Formula & Symmetry & System & Theory & Result \\
\hline
InGa3Se4 & - & neutral In vacancy in a sheet, 32-atom cell & r2SCAN+rVV10 & net spin magnetic moment per cell 0.991 μ_B; maximum atom-resolved spin moment 0.197 μ_B \\
MgYAg6 & C2/m & - & EV93 & density of electronic states g(E) within roughly 0.4 eV on either side of the Fermi level 0.392 states/eV per atom \\